{"formula": "Pb₂Mg₂SeSTe₂", "sg": "No. 6", "xc": "DFT-PBEsol", "energy of formation [eV/atom]": -0.7}
{"formula": "TiRu2AgAl2", "sg": "Cmmm", "xc": "PET-OMat-S (machine-learned potential)", "energy of formation [eV/atom]": -0.5}
{"formula": "LiLa₂CuO₂Se₂", "sg": "No. 115", "xc": "rMS-RPBEl", "energy of formation [eV/atom]": -2.2}
{"formula": "NbZrTa₂Ge₂", "sg": "No. 107", "xc": "DFT-PBEsol", "energy of formation [eV/atom]": -0.5}